We ran DFT (r2SCAN) on SrOHBr in C2/m and found that its mean vibrational wavenumber of the Sr sublattice is 122 cm⁻¹, its mean vibrational wavenumber of the O sublattice is 353 cm⁻¹, its mean vibrational wavenumber of the H sublattice is 1565 cm⁻¹ and its mean vibrational wavenumber of the Br sublattice is 85 cm⁻¹.
We ran DFT (r2SCAN) on CdP2O6 in C2/c and found that its mean vibrational wavenumber of the Cd sublattice is 129 cm⁻¹, its mean vibrational wavenumber of the P sublattice is 638 cm⁻¹ and its mean vibrational wavenumber of the O sublattice is 519 cm⁻¹.
When CrAlPdO6 in P4_2nm is calculated with DFT (r2SCAN), the mean vibrational wavenumber of the Pd sublattice is 275 cm⁻¹, the mean vibrational wavenumber of the Al sublattice is 393 cm⁻¹, the mean vibrational wavenumber of the Cr sublattice is 318 cm⁻¹ and the mean vibrational wavenumber of the O sublattice is 499 cm⁻¹.
We ran DFT (r2SCAN) on BiIn2TaO8 in Cmmm and found that its mean vibrational wavenumber of the Bi sublattice is 151 cm⁻¹, its mean vibrational wavenumber of the In sublattice is 176 cm⁻¹, its mean vibrational wavenumber of the Ta sublattice is 155 cm⁻¹ and its mean vibrational wavenumber of the O sublattice is 424 cm⁻¹.
We ran r2SCAN+U on TiMn3O8 in P6_3mc and found that its mean vibrational wavenumber of the Mn sublattice is 340 cm⁻¹, its mean vibrational wavenumber of the Ti sublattice is 293 cm⁻¹ and its mean vibrational wavenumber of the O sublattice is 484 cm⁻¹.
We ran DFT (r2SCAN) on Sn2PtFeTa2 in I-42d and found that its mean vibrational wavenumber of the Ta sublattice is 138 cm⁻¹, its mean vibrational wavenumber of the Fe sublattice is 257 cm⁻¹, its mean vibrational wavenumber of the Pt sublattice is 140 cm⁻¹ and its mean vibrational wavenumber of the Sn sublattice is 164 cm⁻¹.
When IrSrBa2O6 in C2/m is calculated with DFT (r2SCAN), the mean vibrational wavenumber of the Ba sublattice is 87 cm⁻¹, the mean vibrational wavenumber of the Sr sublattice is 173 cm⁻¹, the mean vibrational wavenumber of the Ir sublattice is 200 cm⁻¹ and the mean vibrational wavenumber of the O sublattice is 378 cm⁻¹.
When Cu3Ti3O in Fd-3m is calculated with DFT (r2SCAN), the mean vibrational wavenumber of the Ti sublattice is 217 cm⁻¹, the mean vibrational wavenumber of the Cu sublattice is 177 cm⁻¹ and the mean vibrational wavenumber of the O sublattice is 447 cm⁻¹.
We ran r2SCAN+U on NiSO4·H2O in C2/c and found that its mean vibrational wavenumber of the Ni sublattice is 217 cm⁻¹, its mean vibrational wavenumber of the H sublattice is 1701 cm⁻¹, its mean vibrational wavenumber of the S sublattice is 690 cm⁻¹ and its mean vibrational wavenumber of the O sublattice is 515 cm⁻¹.
We ran r2SCAN+U on Fe2MgCu3O8 in R-3m and found that its first moment of the normalized phonon density of states is 349 cm⁻¹, its first-moment Debye temperature is 670 K, its widest phononic band gap is 10 cm⁻¹, its E_ZPE is 65.0 meV/atom and its specific heat capacity at constant volume c_V (T = 298 K) is 0.598 J/g·K.
When ZnSnAs2 in P-4m2 is calculated with r2SCAN+rVV10, the first moment of the normalized phonon density of states is 159 cm⁻¹, the first-moment Debye temperature is 305 K, the widest phononic band gap is 0 cm⁻¹, the E_ZPE is 29.5 meV/atom and the specific heat capacity at constant volume c_V (T = 298 K) is 0.282 J/g·K. Experimentally, ZnSnAs2 (chalcopyrite, I-42d) has a Debye temperature of 271 K.
When Bi2PtFeZr2 in I-42d is calculated with DFT (r2SCAN), the mean vibrational wavenumber of the Zr sublattice is 169 cm⁻¹, the mean vibrational wavenumber of the Fe sublattice is 213 cm⁻¹, the mean vibrational wavenumber of the Pt sublattice is 116 cm⁻¹ and the mean vibrational wavenumber of the Bi sublattice is 111 cm⁻¹.
We ran r2SCAN+rVV10 on gibbsite Al(OH)3 in P21/c and found that its mean vibrational wavenumber of the Al sublattice is 431 cm⁻¹, its mean vibrational wavenumber of the O sublattice is 487 cm⁻¹ and its mean vibrational wavenumber of the H sublattice is 1704 cm⁻¹.
We ran r2SCAN+U on PtFeMg2O6 in R3 and found that its mean vibrational wavenumber of the Mg sublattice is 309 cm⁻¹, its mean vibrational wavenumber of the Fe sublattice is 239 cm⁻¹, its mean vibrational wavenumber of the Pt sublattice is 200 cm⁻¹ and its mean vibrational wavenumber of the O sublattice is 442 cm⁻¹.
We ran DFT (r2SCAN) on CrSr3N3 in P6_3/m and found that its first moment of the normalized phonon density of states is 288 cm⁻¹, its first-moment Debye temperature is 553 K, its widest phononic band gap is 399 cm⁻¹, its E_ZPE is 53.6 meV/atom and its specific heat capacity at constant volume c_V (T = 298 K) is 0.404 J/g·K.
We ran r2SCAN+rVV10 on CrTeS in P3m1 and found that its mean vibrational wavenumber of the Cr sublattice is 202 cm⁻¹, its mean vibrational wavenumber of the Te sublattice is 93 cm⁻¹ and its mean vibrational wavenumber of the S sublattice is 253 cm⁻¹.